Relaxed structures from a DFT study of the reaction O-H* + O-Zr(OH)3* → (O)2Zr(OH)2* + H2O (condensation; following O-H* + ZrCl4 → O-ZrCl3* + HCl and then O-ZrCl3* + H2O → O-ZrCl2(OH)* + HCl and then O-ZrCl2(OH)* + H2O → O-ZrCl(OH)2* + HCl and then O-ZrCl(OH)2* + H2O → O-Zr(OH)3* + HCl; the grafted Zr is bonded to two O and one OH of the surface) on hydroxylated monoclinic HfO2(-111), with 2.3 terminal OH and 2.3 bridging OH per nm²

They can include metastable forms and reference structures, such as a clean host or a free molecule. Learned potentials proposed many of the starting structures, and made any amorphous part.

A slab (ClH13Hf36O80Zr), relaxed in r2SCAN+rVV10 with the first 45 atoms held:
131
Lattice="11.8704 0 0 -4.9449 11.0328 0 0 0 27.5" pbc="T T F"
H 5.751 0.775 6.004
H 0.148 4.439 6
H 6.411 8.122 6.001
O 6.536 0.742 6.556
O 0.933 4.409 6.553
O 7.196 8.091 6.554
H 7.313 2.317 6.789
H 1.708 5.995 6.787
H -3.897 9.674 6.787
O 7.827 3.063 7.194
O 2.221 6.74 7.193
O -3.384 10.418 7.194
O 10.59 0.437 7.717
O 4.985 4.115 7.717
O -0.62 7.793 7.717
O 4.18 0.523 7.891
O -1.425 4.201 7.891
O 4.84 7.878 7.891
O 1.743 1.992 8.309
Hf 9.5 2.307 8.263
O 8.008 5.67 8.308
Hf 3.895 5.984 8.263
O 2.403 9.348 8.307
Hf -1.71 9.662 8.263
Hf 6.26 0.164 8.485
O 8.253 0.694 8.528
Hf 3.756 2.563 8.468
Hf 0.655 3.841 8.484
O 2.648 4.372 8.528
Hf -1.849 6.241 8.467
Hf 6.92 7.519 8.484
O -2.957 8.05 8.527
Hf 4.416 9.918 8.467
Hf 0.508 0.409 8.787
Hf 6.774 4.087 8.787
Hf 1.168 7.764 8.787
O 5.817 2.116 9.188
O 0.213 5.793 9.187
O 6.478 9.47 9.187
O -0.556 2.245 9.378
O 5.71 5.923 9.378
O 0.104 9.6 9.378
O 8.502 3.201 9.728
O 2.897 6.879 9.728
O -2.708 10.556 9.728
O 3.704 2.777 10.447
O -1.896 6.458 10.428
O 4.357 10.134 10.432
O 6.609 0.153 10.804
O 1.028 3.83 10.798
O 7.273 7.501 10.772
O 0.201 0.303 10.936
O 6.468 3.973 10.945
O 0.871 7.664 10.944
Hf 5.474 1.989 11.326
Hf -0.098 5.654 11.291
Hf 6.147 9.329 11.288
Hf -0.265 2.291 11.53
Hf 6 5.956 11.544
O 4.219 0.403 11.622
O -1.387 4.098 11.563
O 4.88 7.766 11.595
Hf 0.395 9.643 11.583
O 9.627 1.687 11.69
Hf 8.512 3.502 11.74
O 4.03 5.351 11.707
Hf 2.905 7.168 11.747
O -1.576 9.034 11.698
Hf -2.702 10.84 11.743
Hf 8.362 0.122 11.985
Hf 2.78 3.787 12.034
Hf -2.851 7.471 11.968
O 1.769 1.786 12.35
O 8.036 5.478 12.332
O 2.444 9.153 12.354
O 7.237 1.95 12.527
O 1.633 5.642 12.514
O -3.982 9.295 12.48
O -1.052 6.667 12.839
O 5.199 10.347 12.842
O 4.54 2.918 12.924
O -0.251 2.641 13.543
O 6.006 6.265 13.564
O 0.432 9.935 13.635
O 8.851 3.568 13.897
O 3.197 7.229 13.921
O -2.438 10.832 13.904
O 2.414 3.708 14.12
O -3.181 7.331 14.062
O 3.081 11.019 14.109
Hf 1.435 1.684 14.458
Hf 7.737 5.373 14.485
Hf 2.168 9.047 14.487
O 6.266 8.743 14.729
Hf 7.686 1.972 14.765
O 6.519 3.777 14.837
O 0.011 5.103 14.797
Hf 2.005 5.639 14.836
Hf -1.112 6.892 14.791
Hf -3.638 9.259 14.791
Hf 5.165 10.566 14.802
O 0.242 0.091 14.981
Hf 4.48 3.268 14.963
Hf -1.243 3.502 15.035
Hf 5.014 7.16 15.04
O 5.667 1.327 15.13
O 0.911 7.495 15.056
Hf -0.732 10.799 15.086
O 9.748 1.566 15.246
O 3.199 1.663 15.404
O 4.086 5.276 15.376
O -1.543 8.879 15.363
O -2.339 5.356 15.57
O 3.948 9.011 15.576
O 0.428 2.71 16.101
O 6.685 6.375 16.1
O 1.237 10.088 16.246
H 0.996 3.397 16.505
H 7.207 7.105 16.52
O -3.887 8.708 16.726
O 7.639 1.858 16.764
O 1.856 5.21 16.802
H 0.972 9.403 16.875
O 4.899 2.932 17.144
O 4.084 0.02 17.199
Zr 5.982 1.148 17.35
H 1.087 5.454 17.323
H -3.106 8.716 17.286
H 3.335 0.575 17.449
H 5.109 3.741 17.624
Cl 6.325 0.66 19.668

A slab (ClH13Hf36O80Zr), relaxed in r2SCAN+rVV10 with the first 45 atoms held:
131
Lattice="11.8704 0 0 -4.9449 11.0328 0 0 0 27.5" pbc="T T F"
H 5.751 0.775 6.004
H 0.148 4.439 6
H 6.411 8.122 6.001
O 6.536 0.742 6.556
O 0.933 4.409 6.553
O 7.196 8.091 6.554
H 7.313 2.317 6.789
H 1.708 5.995 6.787
H -3.897 9.674 6.787
O 7.827 3.063 7.194
O 2.221 6.74 7.193
O -3.384 10.418 7.194
O 10.59 0.437 7.717
O 4.985 4.115 7.717
O -0.62 7.793 7.717
O 4.18 0.523 7.891
O -1.425 4.201 7.891
O 4.84 7.878 7.891
O 1.743 1.992 8.309
Hf 9.5 2.307 8.263
O 8.008 5.67 8.308
Hf 3.895 5.984 8.263
O 2.403 9.348 8.307
Hf -1.71 9.662 8.263
Hf 6.26 0.164 8.485
O 8.253 0.694 8.528
Hf 3.756 2.563 8.468
Hf 0.655 3.841 8.484
O 2.648 4.372 8.528
Hf -1.849 6.241 8.467
Hf 6.92 7.519 8.484
O -2.957 8.05 8.527
Hf 4.416 9.918 8.467
Hf 0.508 0.409 8.787
Hf 6.774 4.087 8.787
Hf 1.168 7.764 8.787
O 5.817 2.116 9.188
O 0.213 5.793 9.187
O 6.478 9.47 9.187
O -0.556 2.245 9.378
O 5.71 5.923 9.378
O 0.104 9.6 9.378
O 8.502 3.201 9.728
O 2.897 6.879 9.728
O -2.708 10.556 9.728
O 3.707 2.77 10.446
O -1.897 6.459 10.429
O 4.356 10.134 10.433
O 6.609 0.153 10.801
O 1.023 3.829 10.794
O 7.274 7.502 10.774
O 0.2 0.301 10.936
O 6.468 3.971 10.946
O 0.869 7.664 10.943
Hf 5.483 1.983 11.319
Hf -0.104 5.656 11.292
Hf 6.147 9.33 11.288
Hf -0.268 2.289 11.531
Hf 6.002 5.955 11.543
O 4.22 0.406 11.626
O -1.389 4.098 11.568
O 4.883 7.765 11.597
Hf 0.392 9.643 11.584
O 9.623 1.686 11.687
Hf 8.511 3.498 11.747
O 4.031 5.348 11.699
Hf 2.908 7.167 11.742
O -1.577 9.037 11.699
Hf -2.703 10.844 11.746
Hf 8.359 0.124 11.99
Hf 2.773 3.787 12.016
Hf -2.85 7.472 11.973
O 1.767 1.787 12.347
O 8.038 5.476 12.335
O 2.443 9.152 12.347
O 7.232 1.946 12.532
O 1.635 5.641 12.502
O -3.98 9.298 12.483
O -1.051 6.677 12.84
O 5.195 10.349 12.842
O 4.552 2.924 12.924
O -0.259 2.63 13.541
O 6.001 6.246 13.565
O 0.434 9.94 13.638
O 8.835 3.561 13.906
O 3.199 7.222 13.908
O -2.435 10.842 13.912
O 2.422 3.702 14.087
O -3.183 7.328 14.066
O 3.073 11.014 14.116
Hf 1.427 1.695 14.467
Hf 7.739 5.37 14.492
Hf 2.172 9.034 14.472
O 6.266 8.743 14.723
Hf 7.675 1.964 14.796
O 0.007 5.095 14.755
Hf 1.992 5.623 14.81
Hf -1.11 6.887 14.799
Hf -3.635 9.262 14.792
Hf 5.164 10.566 14.802
Hf 4.486 3.263 14.927
O 6.512 3.772 14.872
O 0.241 0.091 14.981
Hf -1.244 3.499 15.04
Hf 5.017 7.156 15.035
O 0.919 7.482 15.056
Hf -0.731 10.81 15.093
O 5.661 1.334 15.174
O 9.744 1.56 15.247
O 3.203 1.684 15.412
O 4.066 5.283 15.381
O -1.539 8.88 15.359
O -2.336 5.354 15.569
O 3.945 9.003 15.574
O 0.42 2.72 16.088
O 6.688 6.385 16.091
O 1.224 10.019 16.243
H 0.949 3.465 16.484
H 7.208 7.111 16.518
O 1.739 4.993 16.728
O -3.887 8.72 16.729
O 7.654 1.796 16.787
H 0.94 9.301 16.826
O 4.084 0.007 17.209
H 2.53 4.892 17.266
H -3.102 8.727 17.285
H 3.384 0.632 17.433
Zr 6.085 0.93 17.432
Cl 4.808 3.105 17.685
O 6.547 0.218 19.169
H 7.167 0.037 19.873

A slab (ClH13Hf36O80Zr), relaxed in r2SCAN+rVV10 with the first 45 atoms held:
131
Lattice="11.8704 0 0 -4.9449 11.0328 0 0 0 27.5" pbc="T T F"
H 5.751 0.775 6.004
H 0.148 4.439 6
H 6.411 8.122 6.001
O 6.536 0.742 6.556
O 0.933 4.409 6.553
O 7.196 8.091 6.554
H 7.313 2.317 6.789
H 1.708 5.995 6.787
H -3.897 9.674 6.787
O 7.827 3.063 7.194
O 2.221 6.74 7.193
O -3.384 10.418 7.194
O 10.59 0.437 7.717
O 4.985 4.115 7.717
O -0.62 7.793 7.717
O 4.18 0.523 7.891
O -1.425 4.201 7.891
O 4.84 7.878 7.891
O 1.743 1.992 8.309
Hf 9.5 2.307 8.263
O 8.008 5.67 8.308
Hf 3.895 5.984 8.263
O 2.403 9.348 8.307
Hf -1.71 9.662 8.263
Hf 6.26 0.164 8.485
O 8.253 0.694 8.528
Hf 3.756 2.563 8.468
Hf 0.655 3.841 8.484
O 2.648 4.372 8.528
Hf -1.849 6.241 8.467
Hf 6.92 7.519 8.484
O -2.957 8.05 8.527
Hf 4.416 9.918 8.467
Hf 0.508 0.409 8.787
Hf 6.774 4.087 8.787
Hf 1.168 7.764 8.787
O 5.817 2.116 9.188
O 0.213 5.793 9.187
O 6.478 9.47 9.187
O -0.556 2.245 9.378
O 5.71 5.923 9.378
O 0.104 9.6 9.378
O 8.502 3.201 9.728
O 2.897 6.879 9.728
O -2.708 10.556 9.728
O 3.704 2.77 10.445
O -1.897 6.459 10.429
O 4.356 10.131 10.432
O 6.609 0.151 10.804
O 1.025 3.83 10.797
O 7.273 7.502 10.774
O 0.201 0.302 10.936
O 6.468 3.972 10.944
O 0.87 7.663 10.943
Hf 5.476 1.987 11.325
Hf -0.101 5.655 11.293
Hf 6.148 9.329 11.288
Hf -0.266 2.291 11.531
Hf 6.001 5.955 11.543
O 4.219 0.403 11.628
O -1.388 4.099 11.566
O 4.882 7.766 11.599
Hf 0.393 9.641 11.583
O 9.625 1.686 11.688
Hf 8.513 3.502 11.741
O 4.03 5.35 11.7
Hf 2.907 7.167 11.745
O -1.578 9.037 11.696
Hf -2.704 10.844 11.745
Hf 8.362 0.121 11.985
Hf 2.78 3.785 12.023
Hf -2.849 7.473 11.971
O 8.035 5.479 12.334
O 1.766 1.788 12.351
O 2.444 9.15 12.355
O 7.237 1.949 12.527
O 1.634 5.642 12.509
O -3.982 9.297 12.483
O -1.051 6.677 12.842
O 5.198 10.347 12.843
O 4.548 2.922 12.921
O -0.26 2.633 13.543
O 5.995 6.249 13.567
O 0.428 9.925 13.636
O 8.842 3.567 13.898
O 3.197 7.218 13.917
O -2.442 10.839 13.909
O 2.428 3.711 14.099
O -3.185 7.329 14.065
O 3.075 11.014 14.108
Hf 1.423 1.694 14.469
Hf 7.738 5.371 14.485
Hf 2.165 9.041 14.485
O 6.264 8.741 14.729
Hf 7.682 1.971 14.76
O 6.511 3.78 14.85
O 0.006 5.098 14.758
Hf 1.988 5.627 14.819
Hf -1.112 6.888 14.801
Hf -3.639 9.26 14.793
Hf 5.161 10.566 14.803
O 0.239 0.09 14.985
Hf 4.475 3.267 14.957
Hf -1.244 3.501 15.044
Hf 5.011 7.159 15.037
O 5.662 1.323 15.117
O 0.916 7.487 15.068
Hf -0.737 10.8 15.081
O 9.736 1.561 15.243
O 3.197 1.678 15.411
O 4.065 5.292 15.43
O -1.545 8.88 15.362
O -2.339 5.353 15.569
O 3.943 9.007 15.576
O 0.416 2.718 16.088
O 6.681 6.372 16.103
O 1.229 10.087 16.246
H 0.942 3.465 16.488
H 7.203 7.104 16.52
O 1.718 4.986 16.734
O -3.89 8.702 16.726
O 7.625 1.872 16.763
H 0.965 9.4 16.874
O 4.073 0.032 17.194
O 4.924 2.955 17.152
Zr 5.981 1.134 17.343
H 2.5 4.909 17.286
H -3.112 8.704 17.29
H 3.319 0.581 17.44
H 5.376 3.738 17.491
Cl 6.348 0.609 19.648

A slab (H14Hf36O81Zr), relaxed in r2SCAN+rVV10 with the first 45 atoms held:
132
Lattice="11.8704 0 0 -4.9449 11.0328 0 0 0 27.5" pbc="T T F"
H 5.751 0.775 6.004
H 0.148 4.439 6
H 6.411 8.122 6.001
O 6.536 0.742 6.556
O 0.933 4.409 6.553
O 7.196 8.091 6.554
H 7.313 2.317 6.789
H 1.708 5.995 6.787
H -3.897 9.674 6.787
O 7.827 3.063 7.194
O 2.221 6.74 7.193
O -3.384 10.418 7.194
O 10.59 0.437 7.717
O 4.985 4.115 7.717
O -0.62 7.793 7.717
O 4.18 0.523 7.891
O -1.425 4.201 7.891
O 4.84 7.878 7.891
O 1.743 1.992 8.309
Hf 9.5 2.307 8.263
O 8.008 5.67 8.308
Hf 3.895 5.984 8.263
O 2.403 9.348 8.307
Hf -1.71 9.662 8.263
Hf 6.26 0.164 8.485
O 8.253 0.694 8.528
Hf 3.756 2.563 8.468
Hf 0.655 3.841 8.484
O 2.648 4.372 8.528
Hf -1.849 6.241 8.467
Hf 6.92 7.519 8.484
O -2.957 8.05 8.527
Hf 4.416 9.918 8.467
Hf 0.508 0.409 8.787
Hf 6.774 4.087 8.787
Hf 1.168 7.764 8.787
O 5.817 2.116 9.188
O 0.213 5.793 9.187
O 6.478 9.47 9.187
O -0.556 2.245 9.378
O 5.71 5.923 9.378
O 0.104 9.6 9.378
O 8.502 3.201 9.728
O 2.897 6.879 9.728
O -2.708 10.556 9.728
O 3.703 2.77 10.445
O -1.897 6.458 10.429
O 4.357 10.132 10.432
O 6.608 0.15 10.804
O 1.025 3.831 10.797
O 7.273 7.502 10.774
O 0.201 0.302 10.937
O 6.468 3.973 10.944
O 0.87 7.663 10.944
Hf 5.476 1.987 11.325
Hf -0.102 5.655 11.293
Hf 6.147 9.329 11.288
Hf -0.266 2.291 11.53
Hf 6.001 5.955 11.543
O 4.219 0.403 11.628
O -1.388 4.099 11.567
O 4.882 7.766 11.598
Hf 0.393 9.641 11.583
O 9.626 1.686 11.688
Hf 8.512 3.5 11.742
O 4.03 5.351 11.7
Hf 2.907 7.168 11.745
O -1.579 9.036 11.696
Hf -2.703 10.843 11.745
Hf 8.36 0.122 11.987
Hf 2.782 3.784 12.024
Hf -2.849 7.472 11.972
O 8.035 5.478 12.334
O 1.766 1.788 12.351
O 2.444 9.15 12.355
O 7.237 1.948 12.523
O 1.634 5.642 12.511
O -3.982 9.297 12.485
O -1.051 6.676 12.843
O 5.198 10.347 12.843
O 4.546 2.923 12.919
O -0.258 2.635 13.543
O 5.997 6.252 13.567
O 0.426 9.92 13.636
O 8.84 3.566 13.9
O 3.197 7.221 13.916
O -2.438 10.84 13.909
O 2.428 3.709 14.101
O -3.184 7.329 14.066
O 3.075 11.013 14.11
Hf 1.424 1.694 14.469
Hf 7.738 5.37 14.485
Hf 2.165 9.042 14.485
O 6.265 8.742 14.736
Hf 7.674 1.97 14.772
O 0.006 5.098 14.764
Hf 1.988 5.627 14.817
Hf -1.111 6.888 14.801
Hf -3.637 9.262 14.791
Hf 5.161 10.567 14.802
O 6.51 3.784 14.851
O 0.24 0.091 14.984
Hf 4.476 3.263 14.958
Hf -1.246 3.498 15.041
Hf 5.011 7.159 15.035
O 5.655 1.328 15.103
O 0.918 7.486 15.073
Hf -0.732 10.806 15.083
O 9.74 1.559 15.246
O 3.192 1.677 15.419
O 4.065 5.294 15.43
O -1.543 8.879 15.365
O -2.34 5.354 15.571
O 3.942 9.008 15.58
O 0.414 2.717 16.092
O 6.68 6.373 16.106
O 1.22 10.08 16.247
H 0.942 3.465 16.484
H 7.205 7.107 16.516
O 1.726 4.984 16.738
O -3.885 8.71 16.731
O 7.625 1.87 16.764
H 0.935 9.381 16.851
O 4.912 2.966 17.148
O 4.063 0.03 17.202
H 2.529 4.886 17.258
H -3.087 8.706 17.268
H 3.311 0.594 17.418
Zr 5.972 1.131 17.375
H 5.368 3.75 17.479
O 6.279 0.795 19.261
H 6.787 0.755 20.068

A slab (H14Hf36O81Zr), relaxed in r2SCAN+rVV10 with the first 45 atoms held:
132
Lattice="11.8704 0 0 -4.9449 11.0328 0 0 0 27.5" pbc="T T F"
H 5.751 0.775 6.004
H 0.148 4.439 6
H 6.411 8.122 6.001
O 6.536 0.742 6.556
O 0.933 4.409 6.553
O 7.196 8.091 6.554
H 7.313 2.317 6.789
H 1.708 5.995 6.787
H -3.897 9.674 6.787
O 7.827 3.063 7.194
O 2.221 6.74 7.193
O -3.384 10.418 7.194
O 10.59 0.437 7.717
O 4.985 4.115 7.717
O -0.62 7.793 7.717
O 4.18 0.523 7.891
O -1.425 4.201 7.891
O 4.84 7.878 7.891
O 1.743 1.992 8.309
Hf 9.5 2.307 8.263
O 8.008 5.67 8.308
Hf 3.895 5.984 8.263
O 2.403 9.348 8.307
Hf -1.71 9.662 8.263
Hf 6.26 0.164 8.485
O 8.253 0.694 8.528
Hf 3.756 2.563 8.468
Hf 0.655 3.841 8.484
O 2.648 4.372 8.528
Hf -1.849 6.241 8.467
Hf 6.92 7.519 8.484
O -2.957 8.05 8.527
Hf 4.416 9.918 8.467
Hf 0.508 0.409 8.787
Hf 6.774 4.087 8.787
Hf 1.168 7.764 8.787
O 5.817 2.116 9.188
O 0.213 5.793 9.187
O 6.478 9.47 9.187
O -0.556 2.245 9.378
O 5.71 5.923 9.378
O 0.104 9.6 9.378
O 8.502 3.201 9.728
O 2.897 6.879 9.728
O -2.708 10.556 9.728
O 3.703 2.771 10.445
O -1.897 6.459 10.429
O 4.357 10.132 10.433
O 6.609 0.15 10.804
O 1.025 3.831 10.797
O 7.273 7.502 10.774
O 0.201 0.302 10.936
O 6.468 3.973 10.944
O 0.87 7.663 10.944
Hf 5.476 1.986 11.325
Hf -0.101 5.655 11.292
Hf 6.147 9.33 11.288
Hf -0.266 2.291 11.531
Hf 6.001 5.955 11.543
O 4.219 0.403 11.628
O -1.388 4.099 11.567
O 4.882 7.766 11.598
Hf 0.393 9.641 11.583
O 9.626 1.686 11.689
Hf 8.511 3.5 11.742
O 4.03 5.351 11.701
Hf 2.906 7.168 11.745
O -1.579 9.036 11.696
Hf -2.703 10.844 11.745
Hf 8.36 0.122 11.987
Hf 2.782 3.784 12.023
Hf -2.849 7.472 11.971
O 8.035 5.478 12.334
O 1.766 1.788 12.351
O 2.444 9.151 12.355
O 7.237 1.948 12.523
O 1.634 5.642 12.511
O -3.982 9.297 12.485
O -1.051 6.676 12.842
O 5.197 10.346 12.843
O 4.546 2.921 12.919
O -0.258 2.636 13.543
O 5.997 6.253 13.567
O 0.427 9.924 13.636
O 8.84 3.566 13.901
O 3.197 7.221 13.916
O -2.438 10.84 13.909
O 2.428 3.71 14.101
O -3.185 7.329 14.065
O 3.074 11.014 14.11
Hf 1.424 1.694 14.469
Hf 7.738 5.37 14.485
Hf 2.164 9.043 14.485
O 6.266 8.742 14.735
Hf 7.677 1.97 14.774
O 6.509 3.784 14.849
O 0.007 5.098 14.765
Hf 1.989 5.628 14.816
Hf -1.111 6.888 14.8
Hf -3.637 9.261 14.79
Hf 5.161 10.567 14.802
O 0.24 0.091 14.984
Hf 4.476 3.265 14.958
Hf -1.246 3.499 15.041
Hf 5.011 7.16 15.035
O 5.656 1.328 15.112
O 0.917 7.487 15.072
Hf -0.733 10.806 15.083
O 9.742 1.56 15.244
O 3.193 1.677 15.418
O 4.064 5.295 15.431
O -1.544 8.879 15.364
O -2.339 5.355 15.571
O 3.942 9.008 15.579
O 0.415 2.717 16.091
O 6.68 6.374 16.106
O 1.221 10.08 16.247
H 0.943 3.466 16.484
H 7.205 7.109 16.515
O 1.726 4.987 16.738
O -3.884 8.707 16.729
O 7.629 1.872 16.764
H 0.933 9.381 16.85
O 4.91 2.971 17.146
O 4.062 0.025 17.2
H 2.529 4.889 17.258
H -3.087 8.703 17.265
H 3.308 0.583 17.423
Zr 5.971 1.137 17.37
H 5.362 3.754 17.481
O 6.253 0.823 19.257
H 6.502 0.664 20.164

A slab (H14Hf36O81Zr), relaxed in r2SCAN+rVV10 with the first 45 atoms held:
132
Lattice="11.8704 0 0 -4.9449 11.0328 0 0 0 27.5" pbc="T T F"
H 5.751 0.775 6.004
H 0.148 4.439 6
H 6.411 8.122 6.001
O 6.536 0.742 6.556
O 0.933 4.409 6.553
O 7.196 8.091 6.554
H 7.313 2.317 6.789
H 1.708 5.995 6.787
H -3.897 9.674 6.787
O 7.827 3.063 7.194
O 2.221 6.74 7.193
O -3.384 10.418 7.194
O 10.59 0.437 7.717
O 4.985 4.115 7.717
O -0.62 7.793 7.717
O 4.18 0.523 7.891
O -1.425 4.201 7.891
O 4.84 7.878 7.891
O 1.743 1.992 8.309
Hf 9.5 2.307 8.263
O 8.008 5.67 8.308
Hf 3.895 5.984 8.263
O 2.403 9.348 8.307
Hf -1.71 9.662 8.263
Hf 6.26 0.164 8.485
O 8.253 0.694 8.528
Hf 3.756 2.563 8.468
Hf 0.655 3.841 8.484
O 2.648 4.372 8.528
Hf -1.849 6.241 8.467
Hf 6.92 7.519 8.484
O -2.957 8.05 8.527
Hf 4.416 9.918 8.467
Hf 0.508 0.409 8.787
Hf 6.774 4.087 8.787
Hf 1.168 7.764 8.787
O 5.817 2.116 9.188
O 0.213 5.793 9.187
O 6.478 9.47 9.187
O -0.556 2.245 9.378
O 5.71 5.923 9.378
O 0.104 9.6 9.378
O 8.502 3.201 9.728
O 2.897 6.879 9.728
O -2.708 10.556 9.728
O 3.703 2.771 10.445
O -1.897 6.458 10.429
O 4.357 10.132 10.432
O 6.608 0.15 10.804
O 1.025 3.831 10.797
O 7.273 7.502 10.774
O 0.201 0.302 10.937
O 6.468 3.973 10.944
O 0.87 7.663 10.944
Hf 5.476 1.986 11.325
Hf -0.101 5.655 11.292
Hf 6.147 9.329 11.288
Hf -0.266 2.291 11.531
Hf 6.001 5.955 11.543
O 4.219 0.403 11.628
O -1.388 4.099 11.567
O 4.882 7.766 11.598
Hf 0.393 9.641 11.583
O 9.626 1.686 11.689
Hf 8.512 3.5 11.742
O 4.03 5.351 11.701
Hf 2.907 7.168 11.745
O -1.579 9.036 11.696
Hf -2.703 10.844 11.745
Hf 8.36 0.122 11.987
Hf 2.782 3.784 12.023
Hf -2.849 7.472 11.971
O 8.035 5.478 12.334
O 1.766 1.788 12.351
O 2.444 9.151 12.355
O 7.237 1.948 12.523
O 1.634 5.642 12.511
O -3.982 9.297 12.485
O -1.051 6.676 12.842
O 5.198 10.346 12.843
O 4.546 2.922 12.919
O -0.258 2.636 13.543
O 5.997 6.252 13.567
O 0.426 9.922 13.636
O 8.84 3.566 13.9
O 3.197 7.221 13.916
O -2.438 10.84 13.909
O 2.428 3.71 14.101
O -3.184 7.329 14.066
O 3.075 11.014 14.11
Hf 1.424 1.694 14.469
Hf 7.738 5.371 14.484
Hf 2.164 9.043 14.485
O 6.266 8.742 14.736
Hf 7.675 1.97 14.773
O 6.51 3.784 14.85
O 0.006 5.098 14.764
Hf 1.988 5.628 14.816
Hf -1.111 6.888 14.801
Hf -3.637 9.262 14.79
Hf 5.161 10.567 14.802
O 0.24 0.091 14.984
Hf 4.476 3.264 14.958
Hf -1.246 3.499 15.041
Hf 5.011 7.16 15.034
O 5.656 1.328 15.108
O 0.917 7.487 15.072
Hf -0.732 10.806 15.083
O 9.741 1.56 15.244
O 3.193 1.678 15.418
O 4.064 5.295 15.431
O -1.544 8.879 15.364
O -2.34 5.354 15.571
O 3.942 9.008 15.579
O 0.414 2.718 16.091
O 6.68 6.374 16.106
O 1.221 10.08 16.247
H 0.943 3.466 16.484
H 7.205 7.108 16.515
O 1.725 4.986 16.738
O -3.884 8.708 16.73
O 7.627 1.871 16.763
H 0.934 9.38 16.85
O 4.911 2.969 17.147
O 4.063 0.026 17.201
H 2.528 4.89 17.258
H -3.086 8.704 17.266
H 3.31 0.588 17.422
Zr 5.972 1.134 17.372
H 5.365 3.753 17.48
O 6.261 0.814 19.259
H 6.625 0.711 20.134

A slab (H12Hf36O80Zr), relaxed in r2SCAN+rVV10 with the first 45 atoms held:
129
Lattice="11.8704 0 0 -4.9449 11.0328 0 0 0 27.5" pbc="T T F"
H 5.751 0.775 6.004
H 0.148 4.439 6
H 6.411 8.122 6.001
O 6.536 0.742 6.556
O 0.933 4.409 6.553
O 7.196 8.091 6.554
H 7.313 2.317 6.789
H 1.708 5.995 6.787
H -3.897 9.674 6.787
O 7.827 3.063 7.194
O 2.221 6.74 7.193
O -3.384 10.418 7.194
O 10.59 0.437 7.717
O 4.985 4.115 7.717
O -0.62 7.793 7.717
O 4.18 0.523 7.891
O -1.425 4.201 7.891
O 4.84 7.878 7.891
O 1.743 1.992 8.309
Hf 9.5 2.307 8.263
O 8.008 5.67 8.308
Hf 3.895 5.984 8.263
O 2.403 9.348 8.307
Hf -1.71 9.662 8.263
Hf 6.26 0.164 8.485
O 8.253 0.694 8.528
Hf 3.756 2.563 8.468
Hf 0.655 3.841 8.484
O 2.648 4.372 8.528
Hf -1.849 6.241 8.467
Hf 6.92 7.519 8.484
O -2.957 8.05 8.527
Hf 4.416 9.918 8.467
Hf 0.508 0.409 8.787
Hf 6.774 4.087 8.787
Hf 1.168 7.764 8.787
O 5.817 2.116 9.188
O 0.213 5.793 9.187
O 6.478 9.47 9.187
O -0.556 2.245 9.378
O 5.71 5.923 9.378
O 0.104 9.6 9.378
O 8.502 3.201 9.728
O 2.897 6.879 9.728
O -2.708 10.556 9.728
O 3.699 2.762 10.435
O -1.907 6.447 10.431
O 4.362 10.129 10.434
O 6.614 0.153 10.793
O 1.008 3.822 10.785
O 7.275 7.505 10.787
O 0.204 0.299 10.936
O 6.47 3.974 10.941
O 0.864 7.659 10.941
Hf 5.494 1.974 11.295
Hf -0.112 5.654 11.291
Hf 6.15 9.334 11.294
Hf -0.272 2.275 11.541
Hf 5.999 5.955 11.546
O 4.226 0.409 11.618
O -1.384 4.089 11.609
O 4.886 7.767 11.608
Hf 0.393 9.637 11.578
O 9.622 1.682 11.681
O 4.024 5.355 11.681
Hf 2.906 7.173 11.746
O -1.58 9.034 11.691
Hf 8.509 3.493 11.752
Hf -2.691 10.846 11.751
Hf 8.357 0.121 11.994
Hf 2.753 3.799 11.981
Hf -2.851 7.472 11.981
O 2.44 9.154 12.34
O 1.769 1.784 12.352
O 8.039 5.468 12.351
O 7.229 1.952 12.527
O 1.63 5.635 12.493
O -3.968 9.313 12.503
O 4.545 2.983 12.847
O -1.06 6.669 12.836
O 5.208 10.358 12.844
O -0.277 2.551 13.57
O 6.001 6.227 13.572
O 0.394 9.897 13.615
O 8.805 3.528 13.927
O 3.21 7.204 13.915
O -2.382 10.883 13.955
O 2.404 3.672 14.065
O -3.18 7.332 14.076
O 3.089 11.019 14.099
Hf 1.463 1.682 14.488
Hf 7.738 5.362 14.507
Hf 2.143 9.021 14.489
O 6.269 8.738 14.728
Hf 7.608 1.937 14.833
Hf 4.491 3.225 14.798
O -0.008 5.059 14.766
Hf 2.003 5.605 14.808
Hf -1.108 6.879 14.793
Hf -3.618 9.275 14.803
Hf 5.163 10.562 14.805
O 5.598 1.37 14.868
O 0.248 0.091 14.992
Hf -1.263 3.466 15.034
O 6.511 3.77 14.977
Hf 5.013 7.145 15.039
O 0.903 7.424 14.97
Hf -0.635 10.8 15.14
O 4.08 5.225 15.341
O 9.684 1.557 15.365
O -1.545 8.886 15.412
O 3.213 1.74 15.556
O -2.342 5.341 15.577
O 3.948 9.01 15.576
O 0.423 2.708 16.11
O 6.687 6.385 16.102
O 1.218 9.939 16.091
H 0.979 3.414 16.501
H 7.202 7.131 16.508
O 7.963 8.709 16.736
O 7.42 1.594 16.846
O 1.833 5.183 16.779
H 1.07 5.479 17.282
H -3.113 8.686 17.277
O 4.34 0.278 17.355
H 3.75 1.044 17.357
Zr 6.405 0.165 17.565
O 2.125 10.458 19.24
H 2.818 10.381 19.893
